Formula & Space group & Method & Remark & Result \\
\hline
CaSnSe2 & I41/amd & r²SCAN+rVV10 & with spin-orbit coupling & E$_{compound}$ − E$_{competing}$ phases 41 meV atom⁻¹ \\
K3CaY3Sc6Ni6Bi8Se3 & P3m1 & r²SCAN+rVV10 & - & E$_{compound}$ − E$_{competing}$ phases 55 meV atom⁻¹; D(E$_{F}$) 0.16 per eV per atom \\
Ca2MnTiO6 & P21/c & DFT (r2SCAN) & - & E$_{compound}$ − E$_{competing}$ phases 13 meV atom⁻¹; cohesive energy (E$_{coh}$) 5.95 eV/atom \\
WNiPt & Pmmn & DFT (r2SCAN) & with spin-orbit coupling & E$_{compound}$ − E$_{competing}$ phases 54 meV atom⁻¹ \\